First-principles data

At the PBE level, MnFeAs in Pnma shows a ρ_calc of 7.91 g/cm³, an energy relative to the most stable decomposition products of 30 meV atom⁻¹, an energy of cohesion of 4.08 eV per atom and a D(EF) of 0.69 per eV per atom.
At the r2SCAN level, LiTh2Co3 in P6_3/mmc shows a formation enthalpy of 0.1 eV per atom.
At the r2SCAN level, Lu2Se3 in Fddd shows a calculated band gap of 1.6 eV.
According to r2SCAN+rVV10, Ba4P2S in I-42d has a ρ_calc of 4.71 g/cm³, an energy relative to the most stable decomposition products of -34 meV atom⁻¹ and an energy of cohesion of 4.36 eV per atom.
According to r2SCAN+rVV10, CsCdSbTe2S in Cmc2_1 has a cell volume per atom of 34 A^3/atom.
At the r2SCAN level, NiIn2Te4 in I4/m shows a ρ_calc of 5.77 g/cm³, an energy relative to the most stable decomposition products of 91 meV atom⁻¹ and an energy of cohesion of 2.94 eV per atom.
At the r2SCAN level, Na2Ba2SnO5 in P4/mmm shows a total magnetic moment per atom of 0.0 μB/atom.
According to r2SCAN, MnCoSn4 in P4/nbm has a formation enthalpy of 0.1 eV per atom.